Calculated properties

At the DD-PBE0 on HSE06 geometries level, substitutional magnesium on the zirconium site next to substitutional chlorine on the oxygen site in monoclinic zirconia (charge -2, spin 1/2, on the O site with 3 Zr at a mean 2.09 Å, about C1 symmetry, nucleus: Zr with 6 O at 2.12 to 2.29 Å and 1 Cl at 2.48 Å, with the most spin) shows an integrated spin magnetization in the atom's Voronoi volume of 0.353 electrons.
At the r2SCAN+rVV10 level, GaN(0001) with OH on three of every four top Ga atoms and H2O on the fourth, with adsorbed NO (coverage 0.95 per nm², intact) (remark: the slab has an unscreened polarization field; the surface is metastable, as it has a lower form) shows a Bader net charge on the adsorbed molecule or its fragments of -0.02 e, an adsorption-induced vacuum level shift of 0.00 eV and an absolute Hirshfeld spin moment of the adsorbate of 0.96 Bohr magnetons.
According to RPBE//r2SCAN+rVV10, the reaction Ga(C2H5)3* → Ga vacancy + Ga(C2H5)3(g) at a top Ga atom (originally bonded to 5 F) on GaF3 (amorphous) (1.39 nm² cell) (remark: not checked against measurements; a state may be metastable; one site of one small amorphous model) has an E_des of the etch product of 1.23 eV.
At the PBEsol on r2SCAN geometries level, amorphous Ru70Ta30 with one Ru atom replaced by Sb (mean over sites) (remark: not checked against measurements; a learned potential made the glass; only 2 sites gave a value; sites were chosen for an easy hop of the host's atom) shows an impurity–vacancy binding energy with a neighboring V_Ru (positive values mean attraction) of 0.60 eV and a barrier to jump into a neighbouring Ru vacancy of 0.20 eV.
According to DFT-r2SCAN, an O atom (bonded to 1 In and 2 Ga; 2.72 Å from the defect) at interstitial H (charge -1; as H on metal; nearest metals In at 1.8 Å, Ga at 2.5 Å, Ga at 2.7 Å, Ga at 2.9 Å and Ga at 3.0 Å) in In-Ga-O in the amorphous phase (In:Ga at. ratio 1:5) (remark: not checked against measurements; a learned potential made the glass; usually not the lowest form at this charge; without the cell's charged background, about 0.2 eV higher per unit of positive charge; with the core hole its sign may differ) has an initial-state O 1s core-level binding energy shift relative to the O average in the defect-free film of 0.24 eV and an O 1s binding energy shift without final-state effects, relative to the same atom in the absence of the defect of -0.46 eV.
At the rev-vdW-DF2 level, the band of the Si-O stretch of O bonded to three Ru and Si (mixed with the symmetric Ru-O stretch of O bonded to three Ru and Si; one mode per cell) at the reacting site after the step SiMe3(NMe2) → SiMe3* + NMe2* on Ru(0001) with hcp-site O at one-quarter-monolayer coverage in a (2×2) arrangement (1.0 nm² cell) (remark: the product may have lower forms) shows an avg. bond length (stretching bonds) of 1.698 angstrom.
At the ωB97M-V//ωB97X-D3(BJ) level, the gas-phase dissociation MnCp(CO)(OH2)⁺ → Mn(CO)(OH2) + Cp⁺ (remark: not checked against measurements; spin-contaminated) shows a D(0 K) of 6.25 eV.
According to rev-vdW-DF2, the transition state for O penetration into the Si-terminated ZrSi2(021) surface (axes c < a < b, the most weakly bound atom of an adsorbed layer of 9.8 O atoms/nm² (6 per cell), with the others left on the surface, between its most stable site up to 2.58 Å deep and that 2.58 to 5.16 Å deep) has a magnitude of the largest host-atom displacement from all O in the simulation cell of 1.14 angstrom and a lattice distortion energy of the host per cell, induced by all O atoms together of 3.08 eV.
At the PBEsol at r2SCAN's lattice level, a carbon antisite on the silicon site next to a carbon antisite on the silicon site in 4H-silicon carbide (4H polytype, charge +1, C1 symmetry, local vibrational mode: the 2nd highest of 5) (remark: may lie within the host's longitudinal optical band) shows a vibrational frequency in the harmonic approximation of 992 cm⁻¹.
At the RPBE//rev-vdW-DF2 level, Me-amd adsorbed on Si-terminated NiSi2(111) precovered with 5.2 Cl per nm² (1.15 nm² cell, Me-amd: N,N'-dimethylacetamidinate) (remark: the same calculation in rev-vdW-DF2 missed its lab check on clean surfaces) shows an E_form (ref. CH4(g), NH3(g), H2(g)) of 4.87 eV and an adsorption energy difference from the bare surface (positive if weaker) of -0.03 eV.
At the PBEsol on HSE06 geometries level, Ga on In's site next to Mg on In's site in bixbyite In2O3 [Ia-3] (charge 0, spin 1/2, on the In site with 6 O at a mean 2.18 Å and the In site with 6 O at a mean 2.19 Å, about C1 symmetry, nucleus: O with 1 Mg at 2.09 Å and 3 In at 2.18 to 2.29 Å, 2.58 Å from the atom with the most spin) (remark: a lower, rearranged state exists) shows an a_iso(¹⁷O) of -17.2 MHz, an electron–nuclear dipolar coupling constant T for ¹⁷O (A∥ = A_iso + 2T) of -33.5 MHz, a ¹⁷O quadrupole coupling constant of 2.34 MHz and an integrated spin magnetization in the atom's Voronoi volume of 0.216 electrons.
At the DD-PBE0 on HSE06 geometries level, substitutional palladium on the germanium site in rutile germanium dioxide [P42/mnm, No. 136] (charge -1, spin 1/2, about C2h symmetry, nucleus: O with 2 Ge at 1.80 Å and 1 Pd at 2.08 Å, 2.08 Å from the atom with the most spin, mean of 2 alike) shows an a_iso(¹⁷O) of -140 MHz, an electron–nuclear dipolar coupling constant T for ¹⁷O (A∥ = A_iso + 2T) of -16.5 MHz, a ¹⁷O quadrupole coupling constant of 7.60 MHz and an integrated spin magnetization in the atom's Voronoi volume of 0.103 electrons.
At the binary-encounter-Bethe (BEB) theory on G0W0 levels//ωB97X-D3(BJ) level, gaseous SnFCl3 (name: trichlorofluorotin) (remark: not checked against measurements) shows a total EI cross section (200 eV) of 10.5 Å², a total EI cross section (500 eV) of 6.15 Å² and a total EI cross section (1000 eV) of 3.72 Å².
At the RPBE on rescaled r2SCAN geometries level, the Ti-F complex (substitutional Ti and off-center substitutional F on two Al sites) in aluminum [Fm-3m, No. 225] (108-site supercell, 4.97 Å apart, on lattice sites 3.99 Å apart, sharing no host neighbours, F beside 3 Al) (remark: the same calculation in r2SCAN missed its lab check on indium's pairs in Cu and Ag; may include binding to the vacancy beside F; the interaction reaches far, so further shells and periodic images may matter; may not be converged with the k-mesh) shows an E_b (positive if bound) of 0.078 eV.
At the PBE0-D3(BJ)/SMD//B3LYP-D4 level, OH⁻ attack on SiH(GeH3)F–H (molecular model of SiGe) in water with rupture of the Si–H bond (3 further explicit waters, etchant at 1 mol/L, associative path) (remark: this method missed its lab check; the change with temperature is unreliable; rough, as its top isn't a saddle) shows a log10 of the pseudo-first-order Eyring rate constant per bond in s⁻¹ at 80 °C and 1 mol/L etchant of 6.7.
At the DD-RSH-CAM level, substitutional ruthenium on the lanthanum site in rhombohedral perovskite lanthanum aluminate shows a PL band width W(300 K) for hole capture by the -1 state of 0.68 eV.
According to r2SCAN ΔSCF, substitutional yttrium on the hafnium site next to substitutional aluminum on the hafnium site in m-hafnium oxide (charge -2, atom: O with 1 Al at 1.86 Å, 1 Hf at 2.07 Å and 1 Y at 2.24 Å, 1.9 Å from the defect) (remark: such values missed their lab check) has an O 1s binding energy shift with respect to the corresponding site in the pristine bulk of -0.96 eV, a ΔE_B(O 1s) relative to the perfect-crystal O site average of -1.20 eV, an initial-state term of ΔE_B(O 1s) (defective minus perfect crystal, same site) of -1.11 eV and a final-state contribution to the O 1s core-level shift relative to the same site in the perfect crystal of 0.15 eV.
According to optB88-vdW//rev-vdW-DF2, the loss of one H atom from adsorbed Mo(CH2CHCHCH2)3 to the Mo(110) surface, leaving Mo(CH2CHCHCH2)2(CH2CHCHCH)* and H*, at a hydrogen precoverage of 11.4 atoms per nm² (1.75 nm² cell) (remark: the same calculation in rev-vdW-DF2 missed its lab check on clean surfaces' barriers; the barrier may be far too high, as the path may not begin at the reactant's lowest pose; the clean surface was searched harder than the layer) has a change in transition-state energy from the clean surface, with both energies relative to the gas of 4.25 eV.
According to one-shot HSE06 on r2SCAN+rVV10 orbitals and geometries, a free-standing (-111) film of 6 cation layers cut from monoclinic (P21/c) ZrO2 (with 2 H2O taken up on each face, doped with 2 Al for Zr and 1 O vacancy per 44 Å² cell, dopants in the middle layers) (remark: not checked against measurements) has an Al incorporation energy with corundum as the source and monoclinic ZrO2 as the sink of 1.418 eV per Al.
At the DFT-PBEsol level, wurtzite GaN with 16.7% Sr and 16.7% Sn on the cation sublattice (stress-free, one quasi-random Ga32Sr8Sn8N48 cell) (remark: not checked against measurements) shows an a of 3.364 angstrom and a lattice parameter c of 5.425 angstrom.
At the DFT-r2SCAN level, the 11 O atoms (those within 4 Å of the defect) at an O vacancy (charge +2; the missing O was bonded to 1 In and 3 Zn; nearest metals Zn at 2.3 Å, In at 2.4 Å, Zn at 2.8 Å, Zn at 2.9 Å and Zn at 3.0 Å) in In-Zn-O in the amorphous phase (In:Zn at. ratio 1:2) (remark: not checked against measurements; a learned potential made the glass; without the cell's charged background, about 0.2 eV higher per unit of positive charge) shows a mean initial-state ΔE_B(O 1s) relative to the same atoms with no defect of 0.38 eV.
At the DFT-r2SCAN level, an O atom (bonded to 1 In and 3 Zn; 3.51 Å from the defect) at an O vacancy (charge +2; the missing O was bonded to 4 Zn; nearest metals Zn at 1.9 Å, Zn at 2.0 Å, Zn at 2.2 Å, Zn at 2.5 Å and Zn at 3.4 Å) in amorphous In-Ga-Zn oxide (In:Ga:Zn = 1:1:4) (remark: not checked against measurements; a learned potential made the glass; includes a lasting rearrangement of the glass; without the cell's charged background, about 0.2 eV higher per unit of positive charge; with the core hole its sign may differ) shows an initial-state O 1s core-level binding energy shift relative to the O average in the defect-free film of 0.20 eV and an O 1s binding energy shift without final-state effects, relative to the same atom in the absence of the defect of 0.28 eV.
According to DFT-r2SCAN, gallium antimonide [F-43m, No. 216] (in tension along [111], other stresses relaxed) (remark: past the first instability in r2SCAN) has a lowest vibrational frequency of a small supercell strained 15% in tension (rigid translations removed, imaginary shown as negative) of -0.83 THz.
At the optB88-vdW//rev-vdW-DF2 level, the reaction Al(CH3CH(CH2)CH3)3* + Ni(tmeda)Cl2* → Al(CH3CH(CH2)CH3)3Cl* + Ni(tmeda)Cl* on Al-terminated NiAl(100) (tmeda: tetramethylethylenediamine) (remark: this method puts whole depositions too far uphill) shows a ΔE_rxn (species adsorbed separately) of -0.03 eV.
According to TASK on r2SCAN geometries, ZnO (P63mc) with Lu on 1.39% of the Zn sites (5.9×10²⁰ cm⁻³) (periodic array of neutral dopants, at the undoped r2SCAN lattice, no spin-orbit coupling) (remark: the same calculation in HSE06 missed its lab check) has a calculated band gap change of the undoped host at the same electron concentration in a jellium background of -0.029 eV, an optical gap widening in a charged cell of the undoped host with as many extra electrons and a uniform positive background of 0.857 eV, an electron optical mass in the jellium-doped pure host at equal carrier density of 0.397 m_0 and an intraband plasma frequency of the pure host at equal electron doping with a homogeneous neutralizing background of 1.43 eV.
At the DFT-r2SCAN level, an O atom (bonded to 2 In and 1 Ga; 3.97 Å from the defect) at an O vacancy (charge +2; the missing O was bonded to 4 In; nearest metals In at 2.2 Å, In at 2.5 Å, In at 2.5 Å, In at 2.6 Å and In at 3.1 Å) in amorphous In-Ga-Zn oxide (In:Ga:Zn = 4:1:1) (remark: such values missed their lab check; a learned potential made the glass) shows a ¹⁷O quadrupole coupling constant (C_Q) of 5.45 MHz and an EFG asymmetry parameter η of 0.15.
At the HSE06 ΔSCF level, an O atom (bonded to 1 H at 0.96 Å, 2 Hf at 2.21 to 2.37 Å and 1 Zr at 2.29 Å; bonded to the added H; 4.5 Å into the orthorhombic Hf0.5Zr0.5O2 from the interface) at interstitial H (charge +1; 3.9 Å into the orthorhombic Hf0.5Zr0.5O2 from the interface) in a stack of o-Hf0.5Zr0.5O2(100)/a-SiO2 heterostructure (remark: atoms' shifts narrowly missed their lab check; one small model of the interface; the alloy is an ordered stand-in) shows a defect-induced shift in the O 1s binding energy of the same atom of 2.63 eV.
According to optB88-vdW//rev-vdW-DF2, splitting of chemisorbed H2O into adsorbed OH and a hydrogen adatom on Al-terminated Ni2Al3(10-11) (remark: the same calculation in rev-vdW-DF2 missed its lab check) has a forward barrier E_a,fwd, referenced to the adsorbed reactant of 0.22 eV and an E_TS relative to the gas-phase reactant of -0.51 eV.
At the DFT-r2SCAN level, Cu at the coincidence-site interface formed by Rh(111) and wurtzite-type AlN(000-1) with N termination (one solute atom per 0.75 nm², matched at 4:3 surface cells, rotated by 30°, AlN strained by -0.1% and -0.1%) (remark: this method missed its lab check; an idealized interface, with no sites tried inside the AlN) shows an effect of solute on work of separation, per solute atom, Rice-Wang (positive = cohesion-enhancing, negative = embrittling), Rh-side fracture surface carrying the solute of 0.15 eV and a work of separation with solute minus that without, per area (solute on the Rh side of the fracture) of 0.03 J m-2.
At the G0W0@ωB97X-D3(BJ)//ωB97X-D3(BJ) level, gaseous Rh(acac)2 (name: bis(acetylacetonato)rhodium) (remark: not checked against measurements) shows a binding energy of occupied level 13 counted down from the HOMO, degenerate levels counted once of 12.2 eV, a binding energy of occupied level 14 counted down from the HOMO, degenerate levels counted once of 12.7 eV, a binding energy of occupied level 15 counted down from the HOMO, degenerate levels counted once of 13.1 eV, a binding energy of occupied level 16 counted down from the HOMO, degenerate levels counted once of 13.4 eV, a binding energy of occupied level 17 counted down from the HOMO, degenerate levels counted once of 13.6 eV and a binding energy of occupied level 18 counted down from the HOMO, degenerate levels counted once of 14.2 eV.
According to r2SCAN on r2SCAN+rVV10 geometries, the adsorbed product of the step O-InCl2* + Sb(SiMe3)3 → O-InCl(Sb(SiMe3)2)* + SiMe3Cl (earlier: InCl3 monomer binds at O-H and loses Cl as HCl) on (101) surface of α-cristobalite SiO2 with a single-silanol density of 4.9 nm⁻² (coverage 0.61 per nm²) (remark: the product may have lower forms) has an adsorbate-induced vacuum level shift relative to the adsorbate-free surface of -0.62 eV.
According to DFT-HSE06, substitutional vanadium on the copper site in cuprite (cuprous oxide) (with the pure elements as reservoirs) (remark: a hybrid suits this metal reservoir poorly; not checked against measurements) has an energy of defect formation with the Fermi level at the gap centre of -0.75 eV, an equilibrium charge state for a mid-gap Fermi level of 1 e, a defect formation energy of the +1 charge state for E_F at the valence band edge of -1.77 eV and a defect formation energy of the 0 charge state for E_F at the valence band edge of -0.68 eV.